Simulation summary

According to PBEsol ΔSCF on r²SCAN+rVV10 geometries, a surface Ga atom (bonded to 3 N, and to Cl of the adsorbate; 0.1 Å above the adsorbate-free surface's top heavy atom) beside reacted Cl2 (split into Cl (on N) and Cl (on Ga)) on bare GaN (10-10) substrate (adsorbate coverage of 1.01 per nm²) (remark: its lab check passed, but had no case like this; its calibration, in a metal, may not carry over; other products may be lower) has a Ga 2p3/2 binding energy (referenced to the vacuum level of the adsorbate-free surface, calibrated to one measured line) of 1122.18 eV.

At the PBEsol ΔSCF on r²SCAN+rVV10 geometries level, a surface Ga atom (bonded to 3 O, and to N of the adsorbate; level with the adsorbate-free surface's top heavy atom; one of 2 alike) beside the adsorbed product of the step Hf(NMe2)4 → Hf(NMe2)3* + NMe2* on clean β-Ga₂O₃(010) surface (adsorbate coverage of 0.73 per nm²) (remark: its lab check passed, but had no case like this; the surface is metastable, as it has a lower form; its calibration, in a metal, may not carry over; the product may have lower forms) shows a Ga 2p3/2 binding energy (referenced to the vacuum level of the adsorbate-free surface, calibrated to one measured line) of 1122.61 eV.